At the r2SCAN + spin-orbit coupling + Boltzmann transport with a constant mean free path level, La3Sn7 (Cmmm) (r2SCAN structure, axes a < c < b) (remark: the same calculation in r2SCAN missed its lab check) shows an apparent carrier density from the size of the mean Hall coefficient at 295 K of 2.41 ×10²² cm⁻³ and a Hall mobility at 295 K per nm of mean free path of 0.962 cm²/(V s).
At the r2SCAN+rVV10 level, a free-standing (001) film of 6 cation layers cut from polar orthorhombic (Pca21) ZrO2 (polar axis c, at -3% biaxial strain, with 1 × (OH⁻ added on the positive face and H⁺ added on the negative face) per 25 Å² cell) (remark: the same calculation in HSE06 missed its lab check; sensitive to the arrangement of H; the k-mesh can miss a band edge) shows an ionisation energy (from the bulk band edge, polarization's positive face) of 6.58 eV and an ionisation energy (from the bulk band edge, polarization's negative face) of 7.32 eV.
According to HSE06 on r2SCAN geometries, an In atom (bonded to 6 O at 2.08 to 2.54 Å) in low-density non-crystalline InGaZnO4 (mass density 5.24 g/cm³) (defect-free, melt-quenched sample 5) (remark: such values missed their lab check, which had only other elements; a learned potential made the glass) has a quadrupole coupling C_Q of ¹¹⁵In of 167 MHz.
At the PBEsol on r2SCAN geometries level, an extra Al atom in amorphous Y2Si2O7 (mean over cells' lowest sites) (remark: not checked against measurements; a learned potential made the glass; a charge between them is left out, as it didn't stay on the guest) shows a transition level above valence band (+3/+1) of 3.12 eV.
At the DFT (PBEsol) level, Na_{i} in hafnon (hafnium orthosilicate) (at the lowest point of the migration energy curve) (remark: not checked against measurements) shows a lowest principal value of the elastic dipole (positive if it expands the crystal) (charge +1, Fermi level at the valence band top) of 3.4 eV, a middle principal value of the elastic dipole (positive if it expands the crystal) (charge +1, Fermi level at the valence band top) of 10.2 eV and a highest principal value of the elastic dipole (positive if it expands the crystal) (charge +1, Fermi level at the valence band top) of 16.5 eV.
According to ωB97X-D3(BJ), the silyl-transfer reaction Al(C2H5)3 + SiH4 → Al(C2H5)2(SiH3) + C2H6 in the gas phase has a Al-Si distance (new bond in the first product) of 2.45 Å, a Al-Si Mayer bond order (new bond in the first product) of 0.93, a Hirshfeld charge on the Al in the first product of 0.49 e, a H-C distance (new bond in the second product) of 1.10 Å and a H-C Mayer bond order (new bond in the second product) of 0.98.
According to DFT (r2SCAN), Hf_{Al} in aluminum nitride (AlN) (most stable geometry for each charge state) (remark: the spin is unsure; not checked against measurements) has a lowest principal value of the elastic dipole (positive if it expands the crystal) (charge -1, Fermi level at the valence band top) of 4.8 eV, a middle principal value of the elastic dipole (positive if it expands the crystal) (charge -1, Fermi level at the valence band top) of 20.5 eV and a highest principal value of the elastic dipole (positive if it expands the crystal) (charge -1, Fermi level at the valence band top) of 20.6 eV.
According to harmonic transition-state theory on optB88-vdW//rev-vdW-DF2, bond scission in Mo(NH)(PF3)2* to give Mo(PF3)2* and NH* on a β-Mo2N(001) slab terminated by Mo and N atoms (remark: the same calculation in rev-vdW-DF2 missed its lab check on barriers) has a log10 of the forward rate constant in s⁻¹ (200 °C) of 8.5, a log10 of the forward rate constant in s⁻¹ (300 °C) of 9.3, a log10 of the forward rate constant in s⁻¹ (400 °C) of 9.9 and a log10 of the backward rate constant in s⁻¹ (300 °C, per site at unit coverages) of 8.4.
At the ωB97M-V//ωB97X-D3(BJ) level, the gas-phase dissociative electron attachment e⁻ + SnH2(NMe3) → SnH2⁻ + NMe3 (remark: not checked against measurements) shows a thermochemical threshold energy at 0 K of -0.11 eV.
According to r2SCAN ΔSCF on r2SCAN+rVV10 geometries, a C atom (in C12H31N4W; bonded to 3 H and C; one of 6 alike) of reacted W(NtBu)2(NMe2)2 (turned into C12H31N4W (with H from the slab, on O)) on α-quartz SiO2(0001) with a geminal silanol surface concentration of 9.7 × 10¹⁴ cm⁻² (adsorbed at an areal density of 0.70/nm²) (remark: its lab check passed, but had no case like this; other products may be lower) has a core-level C 1s binding energy (from the vacuum level of the adsorbate-free surface, calibrated to one measured line) of 290.02 eV.
According to r2SCAN+rVV10//rev-vdW-DF2, the bond-breaking step that turns adsorbed CH3O into adsorbed HCHO plus hydrogen adatom on Ni/Si-terminated NiSi(111) (remark: the same calculation in rev-vdW-DF2 missed its lab check) has an activation barrier from the adsorbed reactant of 1.59 eV.
At the DFT (PBEsol) level, the band of the C-H stretch of CH3 bonded to N (the 2nd highest in wavenumber of 5 such; 4 modes per cell) at the reacting site after the step Hf(NMe2)4 → Hf(NMe2)3* + NMe2* on bare Ru(0001) surface (in-plane cell area of 1.0 nm²) (remark: not checked against measurements; the product may have lower forms) shows an infrared intensity (per cell, field normal to the surface) of 37 km/mol.
At the DD-PBE0 on HSE06 geometries level, a Cu_{Zn}-N_{O} pair in zinc(II) oxide (ZnO) (charge +2, spin 1, about Cs symmetry, nucleus: O with 1 N at 1.36 Å and 2 Zn at 2.11 Å, 1.36 Å from the atom with the most spin) shows an isotropic ¹⁷O hyperfine coupling a of -12.4 MHz, an axial ¹⁷O hyperfine coupling b (A∥ = a + 2b) of -13.7 MHz, a quadrupole coupling eQVzz/h of ¹⁷O of -10.8 MHz and a net spin on the atom (in its Voronoi cell) of 0.224 electrons.
According to optB88-vdW//rev-vdW-DF2, the splitting of surface-bound TaCl into adsorbed tantalum and chlorine atoms on Al-terminated Al3Ta(110) (remark: the same calculation in rev-vdW-DF2 missed its lab check) has an activation barrier from the adsorbed reactant of 0.91 eV.
According to scalar-relativistic ωB97M-V, the W + Ir system (two neutral atoms in free space) (lowest-energy state found, classical scattering from the repulsive branch, as a function of c.m. collision energy) (remark: not checked against measurements) has a momentum-transfer cross section (at 100 eV) of 5.11 Å², a momentum-transfer cross section (at 300 eV) of 3.54 Å², a momentum-transfer cross section (at 1000 eV) of 2.17 Å² and a momentum-transfer cross section (at 3000 eV) of 1.29 Å².
At the r2SCAN+rVV10 level, B in place of Al paired with O in place of N at the 180° domain wall on (10-10) in wurtzite AlN (the zigzag inversion boundary IDB*, charge +1, defect at (0.333, 0.667, 0) and (-0.333, 0.333, 0) of the non-polar parent's cell, one defect per 93 Å² of wall, wall moving held flat) (remark: not checked against measurements) shows a barrier for the same area of wall without the defect of 3.109 eV.
According to ωB97M-V/SMD//B3LYP-D4, the second transition state in the aqueous cleavage of the Zr-N bond of Zr(OH)3-NH2 (a cluster model of the oxidised surface of a nitride of Zr) by F⁻ (3 further explicit waters, etchant at 1 mol/L, a path on which the metal first binds the new group; at this point: Zr-N breaks) has a Zr-N Wiberg bond order (bond to the leaving group) of 0.08, an intrinsic atomic orbital charge on the central Zr of 1.75 e and an intrinsic atomic orbital charge on the leaving N of -0.85 e.
At the optB88-vdW//rev-vdW-DF2 level, ring-opening of surface-bound cyclo[CCCHCHCH] into CCHCHCHC* on the aluminum/iridium-terminated (110) facet of IrAl (remark: not checked against measurements) shows a reaction energy (each species adsorbed separately) of -0.27 eV.
At the DFT (PBEsol) level, Si–vacancy pair on the Hf sublattice in dihafnium silicide (Hf2Si) (I4/mcm) (remark: not checked against measurements) shows a binding energy (positive if they attract) (Hf vacancy and Si on Hf's site) of 0.70 eV.
At the PBE0-D3(BJ)//ωB97X-D3(BJ) level, the gas-phase dissociative ionization e⁻ + FeI(CO)2 → FeI(CO)⁺ + CO + 2 e⁻ (remark: not checked against measurements) shows a thermochemical threshold energy at 0 K of 9.00 eV.
According to r2SCAN + spin-orbit coupling, ZrIrSi (Pnma) (r2SCAN-relaxed structure, b < a < c) has a ballistic conductance per area (across the (111) plane) of 0.387 ×10¹⁵ S/m².
According to r2SCAN ΔSCF on r2SCAN+rVV10 geometries, an O atom (in C5MoO5; bonded to C, and to Hf of the surface; one of 2 alike) of the adsorbed product of the step Mo(CO)6 → Mo(CO)5* + CO on hydroxylated (-111) surface of monoclinic HfO2 with 2.3 terminal and 2.3 bridging OH groups per nm² (adsorbed at an areal density of 0.76/nm²) (remark: its lab check passed, but had no case like this; the product may have lower forms) has a core-level O 1s binding energy (from the vacuum level of the adsorbate-free surface, calibrated to one measured line) of 538.43 eV, a core-level O 1s binding-energy shift (relative to the substrate's own line) of 3.23 eV, an initial-state part of the O 1s shift (relative to the substrate's own line) of 2.75 eV and a final-state (screening) part of the O 1s shift (relative to the substrate's own line) of 0.48 eV.
According to ωB97M-V//ωB97X-D3(BJ), gaseous SnCl3(NSi2H6) (name: trichloro(disilylamido)tin) (remark: not checked against measurements) has a vertical ionization energy of 10.06 eV, a vertical electron affinity of 0.83 eV, an adiabatic electron affinity of 2.29 eV and an anion vertical detachment energy of 3.77 eV.
According to PBEsol + spin-orbit coupling + Landauer transport, B solute at the Σ9 (114)[1-10] STGB in bcc W (interstitial impurity, 2.35 impurity atoms per nm²) (remark: the same calculation in r2SCAN missed its lab check on pure metals' clean boundaries; may not be converged) has a specific resistance added to the clean boundary's of -0.1 fΩ m², a specific resistance of 1.49 fΩ m², a mean electron reflection probability of 54.7 % and a Landauer conductance per area of 0.3659 ×10¹⁵ S/m².
According to ωB97M-V//ωB97X-D3(BJ), the gas-phase dissociative ionization e⁻ + HfCl4(NMe3) → HfCl3(NMe3)⁺ + Cl + 2 e⁻ (remark: not checked against measurements) has a thermochemical threshold energy at 0 K of 10.49 eV.
At the CCSD(T)//ωB97X-D3(BJ) level, the gas-phase reaction of Ni(CO)3 with CH3CH2I giving the oxidative-addition product Ni(C2H5)I(CO)3 (remark: the same calculation in ωB97M-V missed its lab check on transition metals' reaction enthalpies; a large T1 diagnostic; the path may end in a higher isomer of the product) shows a reaction enthalpy at 298 K of -34.3 kJ/mol.
According to transition-state theory on r2SCAN+rVV10, the reaction O-H* + HfCl4 → O-HfCl3* + HCl (first ligand exchange) on hydroxylated β-Ga2O3(010), with 5.8 terminal OH and 5.8 bridging OH per nm² (1.37 nm² cell) (remark: this method missed its lab check on barriers; a higher saddle may lie on the way; the products lie above the transition state) has a log10 of the rate constant of crossing the barrier in s⁻¹ (from the adsorbed state, 100 °C) of -6.9, a log10 of the rate constant of crossing the barrier in s⁻¹ (from the adsorbed state, 200 °C) of -2.6, a log10 of the rate constant of crossing the barrier in s⁻¹ (from the adsorbed state, 300 °C) of 0.2 and a log10 of the rate constant of crossing the barrier in s⁻¹ (from the adsorbed state, 400 °C) of 2.2.
According to PBE0-D3(BJ)/SMD//B3LYP-D4, the aqueous cleavage of the Hf-O bond of Hf(OH)3-OTi(OH)3 (a cluster model of doped or mixed HfO2) by F⁻ (pathway with the entering group first bound to the metal, at 1 M etchant with 3 more explicit waters) (remark: this method missed its lab check; includes the metal's uptake of water; the metal may hold too few waters; forms with a further bridge, which can be much lower, were left out) has a Gibbs energy of the reactant complex relative to the separated reactants (25 °C) of -44.2 kJ/mol, a Gibbs energy of the first transition state relative to the separated reactants (Hf-F forms, 25 °C) of -2.1 kJ/mol, a Gibbs energy of the first intermediate relative to the separated reactants (with the bond whole and a new group other than water on the metal, 25 °C) of -62.4 kJ/mol, a Gibbs energy of the second transition state relative to the separated reactants (H transfer, 25 °C) of -15.7 kJ/mol, a Gibbs energy of the second intermediate relative to the separated reactants (with the bond whole and a new group other than water on the metal, 25 °C) of -42.5 kJ/mol and a Gibbs energy of the third transition state relative to the separated reactants (Hf-O breaks, 25 °C) of -7.3 kJ/mol.
According to LAK + Boltzmann transport with a constant mean free path, Li2AgSn (Fm-3m) (r2SCAN structure) (remark: the same calculation in r2SCAN missed its lab check; the lattice has imaginary phonons at 295 K in one or more functionals) has an apparent carrier density from the size of the mean Hall coefficient at 295 K of 6.48 ×10²² cm⁻³ and a Hall mobility at 295 K per nm of mean free path of 0.882 cm²/(V s).
According to ωB97X-D3(BJ), the transition state for NH3 + Si(OH)(OSiH3)3 → H2O + Si(NH2)(OSiH3)3 in the gas phase (singlet path; second reactant: a molecular model of a lone silanol; surface modeled: silica) has a magnitude of the imaginary frequency of 204 cm-1 and a total Hirshfeld charge on the first reactant's atoms of 0.40 e.
According to r2SCAN-D4/SMD//B3LYP-D4, the breaking of the Ge-O bond in a cluster model of GeO2, Ge(OH)2F-OGe(OH)3, on reaction with HCl in the aqueous phase (3 additional explicit water molecules, 1 M preassociated etchant, associative pathway) (remark: this method missed its lab check) has a Gibbs energy barrier at 25 °C (largest rise from the reactants or any minimum reached first) of 31.2 kJ/mol and a log10 of the Eyring rate per bond in s⁻¹ (25 °C, 1 mol/L of preassociated etchant) of 7.3.
According to r2SCAN+rVV10//rev-vdW-DF2, CHNH/Ir(111) (remark: the same calculation in rev-vdW-DF2 missed its lab check) has a formation energy (against CH4(g), NH3(g) and H2(g)) of 0.90 eV.